First-principles data

Within r2SCAN meta-GGA, orthorhombic GaSc$_5$ in Cmmm, no. 65 is found to have a V$_{zz}$(Ga) of 1.77 ×10²¹ V/m², a quadrupole asymmetry parameter for gallium of 0.83, a magnitude of the Ga quadrupole coupling constant of 7.31 MHz and a highest Ga NQR frequency of 4.05 MHz.

Within r2SCAN meta-GGA, tetragonal CrFeMn$_2$N in P4/mmm, no. 123 is found to have a product of resistivity and electron mean free path along the least favourable axis of 14.2 ×10⁻¹⁶ Ω m² and a current spin polarisation P of 14 %.